Calculated properties

InGaZnO4 in a low-density amorphous state at 5.53 g/cm³, In atom (neighbours O at 2.13, 2.16, 2.18, 2.20, 2.24 and 2.42 Å; nearest metal Zn at 3.27 Å; 3.95 Å from the defect) at an O vacancy holding one H (charge 0; as H on metal; the missing O was bonded to 2 In and 1 Ga; nearest metals Ga at 1.7 Å, In at 2.6 Å, Ga at 2.9 Å, Zn at 3.2 Å and Ga at 3.5 Å) by DFT-r2SCAN (remark: not checked against measurements; a learned potential made the glass; it may ionize in a larger cell; this method's Ga and In couplings were 30 to 70% too small in two measured radicals; the isotropic part lacks core polarization; this form is never the stable one in HSE06) -> isotropic ¹¹⁵In HFCC 164 MHz, weakest principal hyperfine coupling to the indium-115 nucleus 162 MHz, principal hyperfine parameter A_ii of ¹¹⁵In (second largest in magnitude) 162 MHz, A_max(¹¹⁵In) (hyperfine principal value of largest magnitude) 168 MHz